First-principles data

[TASK] C on O's site with added H near the interface of amorphous Al2O3 on amorphous InGaZnO4, 6.9 Å into the amorphous InGaZnO4 from interface 1 (remark: one site in one model; one charge is only metastable; the glass itself may hold the carrier; includes a wider rearrangement of the stack; an unsure charge correction; its depth differs with its charge; the same calculation in HSE06 missed its lab check): defect level (+5/+4) above E_V of a-InGaZnO4 = 2.52 eV
[HSE06 hybrid DFT] Mg_Ga-H complex near the a-SiO2/a-InGaZnO4 interface, 2.7 Å into the amorphous InGaZnO4 from interface 1 (remark: one site in one model; the glass itself may hold the carrier; involves a charge at which the stack's own anions bond to each other; this method missed its lab check): defect level (+2/0) above E_V of a-InGaZnO4 = 0.79 eV